DFT results

## Sr3CaS4 (Cmmm), at 600 K
r2SCAN+rVV10 results
a-axis lattice thermal conductivity of a single 100 nm grain: 2.6 W/m·K
lattice thermal conductivity along the b axis within a single 100 nm grain: 2.4 W/m·K
grain-interior phonon thermal conductivity parallel to c at 100 nm grain size: 3.1 W/m·K